Simulation summary

Task: estimate the DD-PBE0 on HSE06 geometries result for a Si-for-Al substitution complexed with a Zn-for-Al substitution in Al1 N1 (charge +1, spin 1/2, about C1 symmetry).
Answer: net spin on all the Al atoms 0.00 electrons, net spin on all the N atoms 0.95 electrons, net spin on all the Si atoms 0.00 electrons and net spin on all the Zn atoms 0.05 electrons

Task: estimate the DD-PBE0 on HSE06 geometries result for a F-for-O substitution complexed with a Mg-for-Al substitution in theta-Al2O3 (charge +1, spin 1/2, on the O site with 3 Al at a mean 1.83 Å and the Al site with 6 O at a mean 1.93 Å, about C1 symmetry) (remark: HSE06, which gave the structure, may spread the hole too far).
Answer: net spin on all the Al atoms -0.01 electrons, net spin on all the F atoms 0.00 electrons, net spin on all the Mg atoms 0.00 electrons and net spin on all the O atoms 1.02 electrons